HSE gives Ir(Pt) in BaMgPt2Zn (I-4m2, #119) (on 1 of 10 sublattice sites) a substitution energy of 1.44 eV.
HSE predicts that Cr(Ti) in LN-type zinc metatitanate (on 1 of 8 sublattice sites) has a lattice constant a of 5.072 Å, a lattice constant c of 13.67 Å, a mean distance from the doped site to its 3 nearest neighbours of 1.830 Å and a change in volume per atom of -0.817 %.
MACE-MPA-0+D3(BJ) (machine-learned potential) gives neutral Va(In) in AuInTe2 (Pbcn, #60) (vs. pure elements, 32 atoms/cell) a formation energy of 2.29 eV.
r2SCAN+SOC gives the (110) surface of CuS3ScSn (Cmc21, #36) (7.2 Å slab) (remark: doubtful: it includes the strain energy of another functional's geometry) a surface energy of 0.44 J/m².